First-principles data

When (100) cleavage through a layer of substitutional Zr on Cu sites in copper (#225) (3.92 Zr per nm² or 1 per 4 primitive cells of the plane, neutral cell, cut between atomic planes 1.79 Å apart) is calculated with PBEsol on rescaled r2SCAN geometries (remark: not checked against measurements), the change in the work of rigid separation from the pure host value, per zirconium atom is 0.03 eV, the ideal cleavage strength (rigid separation, estimated at the opening where the r2SCAN stress peaks) is 23.9 GPa and the relative change in peak traction compared with the pure crystal, estimated at the r2SCAN peak opening is -4.2 %.